Computed values

TiSe$_{2}$O$_{5}$ (C2/c) by r²SCAN+U+rVV10 → distance to the next valence band 0.42 eV
InF$_{3}$ (Pnma) by r2SCAN meta-GGA → distance to the next valence band 0.00 eV
YBiO2Br2 (P4mm) by r²SCAN+rVV10 → distance to the next valence band 0.36 eV
Cs$_{2}$MgTiS$_{4}$ (Fddd) by r²SCAN+rVV10 → distance to the next valence band 0.00 eV
Cs$_{2}$Ce$_{2}$CdS$_{6}$ (C2/m) by r²SCAN+rVV10 → distance to the next valence band 0.00 eV
CaZnGeO$_{4}$ (Cmcm) by r2SCAN meta-GGA → distance to the next valence band 0.12 eV
FrRb$_{2}$Au$_{3}$ (P4/mmm) by r2SCAN meta-GGA → distance to the next valence band 1.00 eV
LiAlF$_{4}$ (P2$_{1}$/c) by r2SCAN meta-GGA → distance to the next valence band 0.00 eV
Na$_{2}$ZnSi$_{2}$S$_{6}$ (Cc) by r2SCAN meta-GGA → distance to the next valence band 0.02 eV
LiCa₂MnH₆ (Fm-3m) by r2SCAN meta-GGA → distance to the next valence band 0.00 eV
Ba2CrO5 (C2/m) by r2SCAN meta-GGA → distance to the next valence band 0.33 eV
Cs$_{3}$YSc$_{2}$Te$_{6}$ (C2/m) by r²SCAN+rVV10 → distance to the next valence band 0.00 eV
Sc$_{2}$GeAt$_{2}$ (R-3m) by r²SCAN+rVV10 → distance to the next valence band 0.00 eV
Cs3AlH6 (Fm-3m) by r2SCAN meta-GGA → distance to the next valence band 0.00 eV
Pr$_{2}$SiO$_{4}$(CO$_{3}$) (P-1) by r2SCAN meta-GGA → distance to the next valence band 0.11 eV
Ca3LaP2N (Immm) by r2SCAN meta-GGA → distance to the next valence band 0.38 eV
NH$_{4}$Ho(SO$_{4}$)$_{2}$·H$_{2}$O (P2$_{1}$/c) by r2SCAN meta-GGA → distance to the next valence band 0.00 eV
KBrO$_{2}$F$_{2}$ (Cmcm) by r2SCAN meta-GGA → distance to the next valence band 0.08 eV
Na$_{2}$CdZn$_{2}$O$_{4}$ (C2/m) by r2SCAN meta-GGA → distance to the next valence band 0.26 eV
Cs$_{4}$AuBr$_{3}$ (Cmmm) by r²SCAN+rVV10 → distance to the next valence band 0.86 eV
NaPbScF$_{6}$ (P-31c) by r2SCAN meta-GGA → distance to the next valence band 0.50 eV
K$_{2}$Nb$_{3}$Br$_{9}$ (C2/m) by r²SCAN+rVV10 → distance to the next valence band 0.78 eV
Na3CuH4 (Pmn21) by r2SCAN meta-GGA → distance to the next valence band 0.17 eV
RbNaNiAs$_{2}$ (Cmcm) by r2SCAN meta-GGA → distance to the next valence band 0.65 eV
Sr2MgSnO5 (Cmc21) by r2SCAN meta-GGA → distance to the next valence band 0.07 eV
Tl$_{4}$Ba$_{3}$O$_{9}$ (R3) by r2SCAN meta-GGA → distance to the next valence band 0.00 eV
LiMgInF$_{6}$ (P4$_{2}$nm) by r2SCAN meta-GGA → distance to the next valence band 0.06 eV
Ca$_{2}$ZrSe$_{4}$ (Pbam) by r²SCAN+rVV10 → distance to the next valence band 0.19 eV
Li₂BaGeTe₄ (I-42m) by r²SCAN+rVV10 → distance to the next valence band 0.47 eV
RbPa(BO3)2 (C2/c) by r2SCAN meta-GGA → distance to the next valence band 0.00 eV
Rb$_{3}$Y$_{3}$PtO$_{8}$ (R-3m) by r2SCAN meta-GGA → distance to the next valence band 0.02 eV
SrLaAgS$_{3}$ (Pnma) by r²SCAN+rVV10 → distance to the next valence band 0.00 eV